DFT results

fluorite-type CuAl2; rSCAN; average DOS within approximately ±0.2 eV of the Fermi level 0.266 states/eV per atom; mean Fermi speed 11.87 10⁵ m/s
rutile VO2 (P4_2/mnm), uniaxial strain ε = +1.2% along [001]; PBEsol; average DOS within approximately ±0.2 eV of the Fermi level 0.505 states/eV per atom; spin polarization near the Fermi level 90.66 %; maximum local spin moment 1.030 μB; ΔE vs. the undeformed cell 1.446 meV per atom; uniaxial tensile stress (negative in compression) 4.216 GPa
cubic ReO3 (Pm-3m), +1.5% biaxial strain parallel to (110); TPSS (remark: doubtful); average DOS within approximately ±0.2 eV of the Fermi level 0.232 states/eV per atom
Ta5NbN3 (Cm); PBE; average DOS within approximately ±0.2 eV of the Fermi level 0.366 states/eV per atom
Sc3TiN4 (Pm-3m); PBEsol (remark: doubtful); average DOS within approximately ±0.2 eV of the Fermi level 0.159 states/eV per atom
In2Ag3Sn2 (C2/m); PW91; average DOS within approximately ±0.2 eV of the Fermi level 0.351 states/eV per atom
ReMoO6 (P4/mmm); LAK; average DOS within approximately ±0.2 eV of the Fermi level 0.163 states/eV per atom
AgHg (P2_13); PBEsol; average DOS within approximately ±0.2 eV of the Fermi level 0.276 states/eV per atom
Ca3Ga (Fm-3m), pressure: 2 GPa; LDA; average DOS within approximately ±0.2 eV of the Fermi level 0.725 states/eV per atom; mean Fermi speed 3.638 10⁵ m/s
TiHfCN (P4/mmm), -2% biaxial strain parallel to (001); PBE; average DOS within approximately ±0.2 eV of the Fermi level 0.269 states/eV per atom; mean Fermi speed 7.143 10⁵ m/s; ΔE vs. the undeformed cell 19.13 meV per atom; avg. in-plane stress (+ = tension) -14.70 GPa
TiTaSiGe (Pmmn), +2.4% biaxial strain in the (100) plane; LAK; average DOS within approximately ±0.2 eV of the Fermi level 0.401 states/eV per atom
CsBiO3 (Pm-3m), -2.4% [001] uniaxial strain, lateral dimensions fixed; LDA (remark: doubtful); average DOS within approximately ±0.2 eV of the Fermi level 0.642 states/eV per atom